Computed values

Compound  System  Functional  Remark  ²⁷Al isotropic hyperfine coupling constant [MHz]  ²⁷Al dipolar hyperfine coupling b (A∥ = a_iso + 2b) [MHz]
AlN (aluminum nitride)  Mg–O defect pair (MgAl–ON), charge +1, spin 1/2, about Cs symmetry, nucleus: Al with 4 N at 1.87 to 1.91 Å, 1.91 Å from the atom with the most spin  PBEsol on HSE06 geometries  the isotropic part lacks core polarization  -13.4  0.80
α-aluminum oxide  Ir at the Al position (IrAl), charge +3, spin 3/2, about C3 symmetry, nucleus: Al with 6 O at 1.78 to 2.15 Å, 2.79 Å from the atom with the most spin  HSE06  the isotropic part lacks core polarization  -1.51  0.70